Within r²SCAN+rVV10, a free-standing (110) slab of polar orthorhombic (Pca21) Hf0.5Zr0.5O2 with 8 cation layers (polar axis c, Hf and Zr in alternate planes, with 1 × (3 O replaced by 2 N) on each face per 37 Å² cell) (remark: not checked against measurements; the k-mesh can miss a band edge) is found to have an E_EA from the bulk CB edge on the high-vacuum-level side of the film of 1.43 eV and an EA (bulk band edge, lower-vacuum-level surface) of 1.08 eV.
a free-standing (101) film of 8 cation layers cut from polar orthorhombic (Pca21) HfO2 (polar axis c, at +3% biaxial strain, bare) was studied in r²SCAN+rVV10 (remark: not checked against measurements; it may have no barrier to the lower form; only metastable; the k-mesh can miss a band edge), where its electron affinity E_vac − E_C (bulk E_C, surface with positive bound polarization charge) equals 1.07 eV and its EA (bulk band edge, negative polar face) equals 2.52 eV.
Within r²SCAN+rVV10, a free-standing (111) slab of polar orthorhombic (Pca21) ZrO2 with 8 cation layers (polar axis: c, surface substitution: one O by 2 F, substitutions per face: 4, cell area: 46 Å²) (remark: not checked against measurements; the k-mesh can miss a band edge) is found to have an electron affinity E_vac − E_C (bulk E_C, surface with positive bound polarization charge) of 3.47 eV and an EA (bulk band edge, negative polar face) of 5.36 eV.